{"formula": "gas-phase reaction e + ReO₃Br → ReO₃ + Br⁺ + 2e", "xc": "ωB97M-V//ωB97X-D3(BJ)", "remark": "not checked against measurements", "thermochemical threshold energy at 0 K [eV]": 15.11}
{"formula": "hexagonal gallium nitride", "case": "P–Ca complex (PN–CaGa), defect charge +1, C1 point symmetry", "xc": "DFT (r2SCAN)", "bond length P-N (at the defect) [Å]": 1.819, "net spin moment [μB]": 0}
{"formula": "monoclinic ZrO2", "sg": "P21/c", "case": "C on Zr's site, neutral, C relaxed off the site, like an interstitial beside a vacancy, 1e20 defects/cm³", "xc": "HSE06 (partly with r²SCAN force constants) + T-matrix and Boltzmann transport", "remark": "the same calculation in r2SCAN missed its lab check; the host's anharmonic force constants fit less well than usual", "mean phonon-defect scattering rate from the force-constant change alone (1.5 THz) [ns⁻¹]": 9.4, "mean phonon-defect scattering rate from the force-constant change alone (2 THz) [ns⁻¹]": 38, "mean phonon-defect scattering rate from the force-constant change alone (3 THz) [ns⁻¹]": 190, "mean phonon-defect scattering rate from the force-constant change alone (4 THz) [ns⁻¹]": 170, "mean phonon-defect scattering rate from the force-constant change alone (6 THz) [ns⁻¹]": 190, "mean phonon-defect scattering rate from the force-constant change alone (8 THz) [ns⁻¹]": 220}
{"formula": "adsorbed MoF₆ on the clean (001) surface of C54-TiSi₂", "case": "intact molecule, surface coverage 0.64 nm^-2", "xc": "r²SCAN+rVV10", "remark": "partly dissociated, with a bond stretched by over 18%; the thin slab distorts; the surface is metastable, as it has a lower form; at best metastable, as a reacted form is lower in r2SCAN+rVV10; a bond of the surface opens", "deformation energy of the surface [eV]": 2.13, "deformation energy of the adsorbate [eV]": 6.80, "interaction energy of the deformed adsorbate and surface [eV]": -12.52, "nonlocal dispersion term of the adsorption energy [eV]": -0.46}
{"formula": "aqueous cleavage of the Si-O bond of Si(OH)2-O in the ring Si(OH)2O(Si(OH)2O)2 (a cluster model of strained SiO2) by water (helped by H3PO4)", "case": "3 additional explicit water molecules, 1 M etchant, direct pathway without an adduct, not the lowest path found", "xc": "ωB97M-V/SMD//B3LYP-D4", "remark": "this method missed its lab check", "Gibbs energy barrier at 25 °C (largest rise from the reactants or any minimum reached first) [kJ/mol]": 86.3}
{"formula": "the aqueous cleavage of the Si-O bond of Si(OH)2F-OSi(OH)3 (a cluster model of SiO2) by OH⁻", "case": "1 further explicit water, etchant at 1 mol/L, associative path", "xc": "LC-ωPBE-D3(BJ)/SMD//B3LYP-D4", "remark": "this method missed its lab check; the change with temperature is unreliable; with so few waters the separated reactants lie too high, so the etchant seems too reactive", "log10 of the Eyring rate per bond in s⁻¹ (80 °C, 1 mol/L of etchant)": 6.7}
{"formula": "amorphous In-Ga-Zn oxide (In:Ga:Zn = 5:1:6)", "case": "O atom (bonded to 2 In and 2 Zn; 3.71 Å from the defect) at interstitial H (charge -1; as a hydroxyl; nearest metals In at 2.2 Å, Zn at 2.4 Å, Zn at 2.5 Å, In at 2.5 Å and In at 2.9 Å)", "xc": "LAK on r²SCAN geometries", "remark": "such values missed their lab check; a learned potential made the glass; metals trap two of the electrons, and in HSE06 such forms are almost never as stable as charge +1; includes a lasting rearrangement of the glass", "quadrupole coupling C_Q of ¹⁷O [MHz]": 2.37}
{"formula": "Ru(chd)(CO)3 adsorbed on Ru(0001) precovered with 7.5 O per nm²", "case": "1.59 nm² cell, chd: 1,3-cyclohexadiene", "xc": "rev-vdW-DF2", "remark": "this method missed its lab check on clean surfaces", "adsorption energy (negative if bound) [eV]": -2.61, "change in adsorption energy from the clean surface (positive if weaker) [eV]": 1.12}
{"formula": "reaction ScCp3(g) + 3 Al(CH3)3(g) → Al3Sc(s) + 24/5 CpH(g) + 33/5 H2(g)", "xc": "ωB97M(2) with measured sublimation enthalpies and rev-vdW-DF2's formation energy of the solid", "remark": "the same calculation in ωB97M-V missed its lab check", "reaction enthalpy at 298 K [eV]": 6.37}
{"formula": "the gas-phase abstraction RuCl2(CO)3 + H → RuCl(CO)3 + HCl", "xc": "PBE0-D3(BJ)//ωB97X-D3(BJ)", "remark": "the same calculation in ωB97M-V missed its lab check on activation energies", "activation enthalpy at 298 K (from separated reactants, doublet path) [kJ/mol]": -93.0}
{"formula": "famatinite (Cu₃SbS₄)", "case": "r²SCAN geometry", "xc": "r²SCAN + spin-orbit coupling + Boltzmann transport with a constant relaxation time", "remark": "the same calculation in r2SCAN missed its lab check on Hall coefficients for a constant mean free path; it has a gap, or nearly one, in some functional, so may be no metal; the mean Hall coefficient's sign depends on the scattering that is assumed", "ordinary weak-field Hall coefficient at 295 K (negative if electron-like) (field along a) [×10⁻¹⁰ m³/C]": -40.0, "ordinary weak-field Hall coefficient at 295 K (negative if electron-like) (field along c) [×10⁻¹⁰ m³/C]": -75.0, "ordinary weak-field Hall coefficient at 295 K (negative if electron-like) (averaged over directions) [×10⁻¹⁰ m³/C]": -51.7}
{"formula": "wurtzite AlN doped with 25% Sc on the cation sites", "case": "relaxed lattice parameters and positions (zero stress), one Al₃₆Sc₁₂N₄₈ SQS, no configurational averaging", "xc": "DFT (LDA)", "lattice constant a [Å]": 3.203, "lattice constant c [Å]": 4.941}